First-principles data

We ran DFT-PBEsol on a neutral Al interstitial in Ag2AlGaTe4 (I-4) (32-atom cell, from the pure elements) and found that its E_form is 1.6 eV.
We ran DFT-PBEsol on a neutral germanium-on-silicon antisite in Co3 Ge1 Si2 Ti3 (P31m) (27-atom supercell, elemental reference states) and found that its E_form is 0.5 eV.
When gamma-copper(I) bromide(110) (4.0 Å thick) is calculated with DFT-r2SCAN, the mean nearest-neighbour distance is 2.355 angstrom, the film thickness t from the outermost nuclear positions is 2.325 angstrom and the shortest nearest-neighbor distance is 2.355 angstrom.
When the (100) surface of Ti2Ni2GeSi (Pmn21) (5.5 Å film) is calculated with DFT-PBE, the DOS within ~0.2 eV of EF is 1.179 states/eV per atom.
When the (11-20) surface of In2PAs (R3m) (4.2 Å film) is calculated with DFT-PBEsol, the surface energy γ is 0.5 J m-2.
We ran DFT-r2SCAN on Sb1 Si7 (R3m) (near configuration) (remark: doubtful) and found that its pair binding energy (negative = bound) is 0.248 eV.
We ran DFT-PBEsol on Sn substituting for Al (11-fold site) in Pt2Al3 (P-3m1) (under -0.8% of biaxial strain in the (0001) plane, 1 in 27) and found that its DOS within ~0.4 eV of EF is 0.178 states/eV per atom.
When As3 Ga2 In1 (Imm2) is calculated with HSEsol, the computed bandgap is 0.8 eV.